- Hf4Ru5In (P4/mmm), (001) surface, slab: large: RPBE adsorption energy of H2O by RPBE -0.08 eV, adsorption energy of NH3 by RPBE -0.08 eV, adsorption energy of H2O less that of NH3 by RPBE 0.005 eV
- Sc2Si3O9 (P63/mcm), (10-10)-oriented surface: RPBE adsorption energy of H2O by RPBE -0.46 eV
- Ni6AlSi (P4/mmm), (112)-oriented surface, slab: large: RPBE adsorption energy of H2O by RPBE -0.11 eV, adsorption energy of NH3 by RPBE -0.54 eV, adsorption energy of H2O less that of NH3 by RPBE 0.426 eV
- FeCo2Sn2 (Pmma), (010) surface, slab: large: RPBE adsorption energy of H2O by RPBE -0.18 eV, adsorption energy of NH3 by RPBE -0.52 eV, adsorption energy of H2O less that of NH3 by RPBE 0.344 eV
- InV3O9 (C2/c), (101) surface: RPBE (remark: relaxed again to a volume 9% larger than its try's) adsorption energy of H2O by RPBE -0.75 eV
- InP3 (R-3m), (0001)-oriented surface: RPBE adsorption energy of H2O by RPBE -0.36 eV, adsorption energy of NH3 by RPBE -0.63 eV, adsorption energy of H2O less that of NH3 by RPBE 0.27 eV